baddeleyite-type HfO2, C substitutional on O complexed with an Y substitutional on Hf by HSE06 -> pair binding energy (Fermi energy at mid-gap, energy cost of separating the pair) 1.08 eV, pair binding energy (Fermi energy at the conduction band edge, energy cost of separating the pair) -0.92 eV, pair binding energy (neutral defects, energy cost of separating the pair) 3.20 eV
BaIn2P2(001) (space group P21/m), outermost layer Ba, subsurface In, from the bulk band edges by r²SCAN+rVV10 -> CBM depth below vacuum 2.84 eV
Pt3In7(100) (space group Im-3m), outermost layer half a layer of In, subsurface PtIn4 by r2SCAN -> vacuum work function 4.27 eV
maricite-type AgMgVO4, Mg on the Ag site by HSE06 -> (+1/0) defect level above the top of the valence band 2.66 eV, (+1/0) defect level below the bottom of the conduction band 1.16 eV
infinite-layer CaCuO2(001), outermost layer half a layer of CuO2, subsurface Ca by r2SCAN -> scalar surface stress ½ Tr f (positive if tensile) -0.1 N/m
SrPtIn (space group Pnma), (001) surface, ending in In over Pt by r2SCAN -> scalar surface stress ½ Tr f (positive if tensile) 0.4 N/m
Fe6Ge2Si(10-10) (space group P-62m), outermost layer Fe, subsurface Ge by r2SCAN -> outward relaxation of surface Fe atoms relative to the slab center -0.17 Å
NdSF (space group P4/nmm), P substitutional on S by r²SCAN with HSE06 band edges -> FWHM at 300 K of the luminescence from hole capture by a centre of charge -1 0.42 eV
rhombohedral YOF, Ta interstitial by HSE06 (remark: further charges may be stable) -> FWHM at 300 K of the luminescence from hole capture by a centre of charge +2 0.57 eV
SrTiO3 (space group P4mm), Sm substitutional on Sr, growth conditions giving the lowest defect formation energy by r²SCAN with HSE06 band edges (remark: By its imaginary polar vibration the perfect crystal would distort at 0 K, and these numbers are for the undistorted form) -> formation energy in the +1 charge state with the Fermi level at the valence band maximum -3.32 eV, formation energy in the 0 charge state with the Fermi level at the valence band maximum 0.04 eV
LiAl(NH2)4 (space group P21/c), Al on Li's site, in equilibrium with the phases into which the crystal would decompose by r²SCAN+rVV10 with HSE06 band edges (remark: further charges may be stable) -> defect formation enthalpy with the Fermi energy at midgap 1.92 eV
marcasite-type RuP2, Ge substitutional on P by r²SCAN with HSE06 band edges -> no. of unpaired electrons for defect charge 0 1, no. of unpaired electrons for defect charge -1 0.00
sinoite (Si2N2O), B substitutional on Si complexed with a C substitutional on N by HSE06 (remark: B_Si–C_N(+2) has rearranged away from the named sites; the host may rearrange around B_Si–C_N(+2); B_Si–C_N can rearrange into a lower defect) -> total magnetisation (charge state +2) 0 μB
Cu1−xAgx (x = 0.254) (space group Fm-3m), randomly mixed alloy by r2SCAN -> enthalpy of mixing 91.6 meV/atom, regular-solution coefficient of the mixing energy 0.484 eV per shared site, volumetric mass density 9.56 g cm⁻³, departure of the cell volume from Vegard's law (positive if larger) 1.7 %
Zn3TeS2(010) (space group Cc), outermost layer ZnTeS, subsurface Zn, from the bulk band edges by r2SCAN -> IP 5.79 eV
beta-brass (CuZn) (space group Pm-3m), single silicon impurity atom by r2SCAN (remark: it replaces Zn) -> E_sol at the solubility limit 0.37 eV, solute relaxation volume -0.8 Å³ per solute atom